SrCaIr4 in F-43m, No. 216 | r2SCAN | field gradient Vzz (Ir): -18.3 ×10²¹ V/m² | field gradient's asymmetry (Ir): 0.00 | quadrupole coupling size (Ir): 361 MHz | highest NQR line (Ir): 180 MHz
La2PtAl3 in R-3m, No. 166 | r2SCAN | field gradient Vzz (Pt): 2.49 ×10²¹ V/m² | field gradient's asymmetry (Pt): 0.00
CaMgIrSn in Cmc21, No. 36 | r2SCAN | field gradient Vzz (Ir): 22.6 ×10²¹ V/m² | field gradient's asymmetry (Ir): 0.02 | quadrupole coupling size (Ir): 446 MHz | highest NQR line (Ir): 223 MHz
GdPt in Pnma | r2SCAN | field gradient Vzz (Pt): 15.2 ×10²¹ V/m² | field gradient's asymmetry (Pt): 0.90
Rh3AuGe4 in Pm, No. 6 | r2SCAN | field gradient Vzz (Au): 15.0 ×10²¹ V/m² | field gradient's asymmetry (Au): 0.61 | quadrupole coupling size (Au): 199 MHz | highest NQR line (Au): 105 MHz
Sc2IrGa3 in P63/mmc, No. 194 | r2SCAN | field gradient Vzz (Ir): 10.7 ×10²¹ V/m² | field gradient's asymmetry (Ir): 0.00
Pd8AuAl2 in Immm, No. 71 | r2SCAN | field gradient Vzz (Au): 2.94 ×10²¹ V/m² | field gradient's asymmetry (Au): 0.88 | quadrupole coupling size (Au): 38.9 MHz | highest NQR line (Au): 21.9 MHz
L12 AgAu3 in Pm-3m, No. 221 | r2SCAN | field gradient Vzz (Au): -4.25 ×10²¹ V/m² | field gradient's asymmetry (Au): 0.00 | quadrupole coupling size (Au): 56.2 MHz | highest NQR line (Au): 28.1 MHz